DFT results

crystal	space group	system	functional	remark	result
gallium nitride (GaN)	-	interstitial Pt, charge +1, spin 1/2, about C1 symmetry, nucleus: Ga with 4 N at 1.89 to 2.05 Å and 1 Pt at 2.48 Å, 2.48 Å from the atom with the most spin	DD-PBE0 on HSE06 geometries	-	e²qQ/h for ⁶⁹Ga -30.3 MHz; atomic spin population (Voronoi partitioning) 0.003 electrons
IGZO (InGaZnO4)	P2/m	Hf on the In site adjacent to antisite Zn on the Ga sublattice, Ga and Zn ordered in rows, charge +1, spin 1/2, on the In site with 6 O at a mean 2.19 Å, about Cs symmetry, nucleus: Ga with 5 O at 1.88 to 1.99 Å, 1.94 Å from the atom with the most spin	HSE06	-	e²qQ/h for ⁶⁹Ga 24.1 MHz; quadrupole asymmetry parameter 0.19; atomic spin population (Voronoi partitioning) -0.011 electrons; net s-electron spin within the atom's projector augmented-wave sphere -0.004 electrons; site-projected net spin of p character (PAW sphere) -0.009 electrons; d-orbital spin population in the atom's PAW sphere -0.001 electrons
β-gallium oxide	-	Sn on the Ga site adjacent to a vacant Ga site, charge 0, spin 1, on the Ga site with 4 O at a mean 1.84 Å and the Ga site with 4 O at a mean 1.84 Å, about C2h symmetry, nucleus: Ga with 6 O at 1.92 to 2.08 Å, 1.98 Å from the atom with the most spin, mean of 4 alike	HSE06	-	e²qQ/h for ⁶⁹Ga 12.4 MHz; quadrupole asymmetry parameter 0.20; atomic spin population (Voronoi partitioning) -0.007 electrons; net s-electron spin within the atom's projector augmented-wave sphere -0.005 electrons; site-projected net spin of p character (PAW sphere) -0.007 electrons; d-orbital spin population in the atom's PAW sphere 0.001 electrons
aluminum nitride (AlN)	-	Ga on the Al site adjacent to Li on the Al site, charge -1, spin 1/2, about Cs symmetry, nucleus: Ga with 4 N at 1.92 to 1.97 Å, part of the defect, 1.93 Å from the atom with the most spin	r2SCAN on HSE06 geometries	-	e²qQ/h for ⁶⁹Ga 17.4 MHz; atomic spin population (Voronoi partitioning) -0.007 electrons
tetragonal germanium dioxide	-	Ga on the Ge site, charge 0, spin 1/2, about Cs symmetry, nucleus: Ga with 6 O at 1.88 to 2.06 Å, part of the defect, 2.06 Å from the atom with the most spin	r2SCAN on HSE06 geometries	-	e²qQ/h for ⁶⁹Ga -12.1 MHz; atomic spin population (Voronoi partitioning) -0.005 electrons
cubic diamond (carbon)	-	Ga substitutional, charge +1, spin 1, about C3v symmetry, nucleus: Ga with 4 C at 1.76 to 1.82 Å, part of the defect, 1.82 Å from the atom with the most spin	HSE06	probably depends on the cell's size	e²qQ/h for ⁶⁹Ga -73.5 MHz; quadrupole asymmetry parameter 0.00; atomic spin population (Voronoi partitioning) 0.138 electrons; net s-electron spin within the atom's projector augmented-wave sphere -0.011 electrons; site-projected net spin of p character (PAW sphere) 0.203 electrons; d-orbital spin population in the atom's PAW sphere 0.055 electrons